Computed values

* bare TiN(100) vs. a-SiO₂, σ(OH) = 4.1 nm⁻², initial uptake of RuO4 after the inhibitor acetylacetone (enol) (100 Pa; a full layer wherever it stays), precursor partial pressure 10 Pa: transition-state theory on rev-vdW-DF2//r2SCAN+rVV10 (no better than guessing on published processes) (remark: this method missed its lab check on sticking probabilities; first steps on ideal surfaces, not a film's selectivity; one patch of a glass that a learned potential made; the limits are for a further step that takes 1 s or no time; the slab has a lower form; this approach missed its lab check on selectivity; uptake on TiN(100) is rough) lower-bound estimate of the decadic logarithm of the uptake-rate ratio of TiN(100) to SiO₂ at 150 °C 10.3, lower-bound estimate of the decadic logarithm of the uptake-rate ratio of TiN(100) to SiO₂ at 250 °C 8.5, lower-bound estimate of the decadic logarithm of the uptake-rate ratio of TiN(100) to SiO₂ at 350 °C 7.2, log10 of the TiN(100)/SiO₂ uptake rate ratio, upper limit, at 150 °C 24.7, log10 of the TiN(100)/SiO₂ uptake rate ratio, upper limit, at 250 °C 23.1, log10 of the TiN(100)/SiO₂ uptake rate ratio, upper limit, at 350 °C 19.5